DFT results

| crystal | case | theory | remark | ground-state Bader charge of O [e] | Q_Bader of O (final state, incl. core-hole charge) [e] | Bader electrons gained by the adsorbate upon core-hole creation (overestimates the charge transfer) |
|---|---|---|---|---|---|---|
| amorphous HfO2 with 6.7 OH per nm² | O atom (in CH4AlO; bonded to H and Al, and to Hf of the surface; accepting an H bond from O, donating an H bond to O) of the adsorbed product of the step O-AlMe2* + H2O → O-AlMe(OH)* + CH4 (earlier: AlMe3 monomer binds at O-H and loses Me as CH4), coverage 0.84 per nm² | r2SCAN on r2SCAN+rVV10 geometries | one small patch, and a learned potential made the glass; the product may have lower forms | -1.47 | -0.88 | 0.21 |